{"formula": "SrSeO3 (strontium selenite)", "sg": "P2_1/m, no. 11", "case": "(100) surface plane, slab thickness = 12.6 Å", "xc": "DFT (PBEsol)", "ionization potential [eV]": 5.25}
{"formula": "KNaGe2As2", "sg": "P3m1", "case": "(11-20) surface, 5.7 Å film", "xc": "DFT (r2SCAN)", "ionization potential [eV]": 3.43}
{"formula": "Cd5ZnSTe5", "sg": "Pmm2, no. 25", "case": "neutral native S interstitial (S_{i}), 24-atom cell, μi = μi(pure element)", "xc": "PBEsol+D3(BJ)", "remark": "doubtful: it includes the strain energy of another functional's geometry", "formation energy [eV]": 0.32}
{"formula": "RuIr(11-20) surface", "sg": "P-6m2, no. 187", "case": "slab thickness = 4.1 Å", "xc": "rev-vdW-DF2", "density of states within about 0.2 eV of the Fermi level [states/eV per atom]": 1.742}
{"formula": "LaPdAuSn2(100) surface", "sg": "P4/nmm, no. 129", "case": "slab thickness = 9.2 Å", "xc": "hybrid DFT (HSE06)", "remark": "doubtful: it includes the strain energy of another functional's geometry", "surface energy [J/m2]": 0.99}
{"formula": "PbGeTeO6(11-20) surface", "sg": "P312, no. 149", "case": "slab thickness = 10.2 Å", "xc": "N12", "ionization potential [eV]": 7.09}
{"formula": "PbMnBr4", "sg": "P2/m, no. 10", "case": "two-dimensional (2D) nanosheet, 1 monolayer", "xc": "rVV10", "electron affinity [eV]": 4.45}
{"formula": "β-potassium tetrahydridoborate(001) surface", "case": "slab thickness = 16.3 Å", "xc": "hybrid DFT (HSE06)", "calculated band gap [eV]": 6.93}
{"formula": "LaNbSi3", "sg": "P6_3/mmc, no. 194", "xc": "hybrid DFT (HSE06)", "density of states within about 0.4 eV of the Fermi level [states/eV per atom]": 0.341}
{"formula": "Ti2WNi", "sg": "P4/mmm", "case": "(110) surface, 8.8 Å film", "xc": "DFT (r2SCAN)", "calculated band gap [eV]": 0.00}
{"formula": "LaZnPS(11-20) surface", "sg": "R-3m, no. 166", "case": "slab thickness = 6.5 Å", "xc": "DFT (r2SCAN)", "ionization potential [eV]": 4.26}
{"formula": "LaScIn", "sg": "P4/nmm", "case": "(100) surface, 9.4 Å film", "xc": "hybrid DFT (HSE06)", "work function [eV]": 2.94}